Calculated properties

When KRb2SnPbCl8 (space group P-1) is calculated with MACE-MPA-0 (machine-learned potential) (remark: doubtful), the formation energy referenced to the P-1 phases of KRb2Pb2Cl8 and KRb2Sn2Cl8 is -15.30 meV/atom.